First-principles data

Q: What does transition-state theory on HSE06-D3(BJ)//r2SCAN+rVV10 give for tris(methylcyclopentadienyl)yttrium adsorbed on a full inhibitor layer of butanethiol (bound by BuSH + OH* → C4H9S* + H2O; 3.3 per nm²), less one molecule per cell, on a-HfO2 slab with 6.7 surface OH per nm² (1.19 nm² cell, gas at 10 Pa) (remark: not checked against measurements; one patch of a glass that a learned potential made; with estimated vibrations)?
A: The log10 θ_eq of the intact molecule at 250 °C, neglecting reactions is -1.9.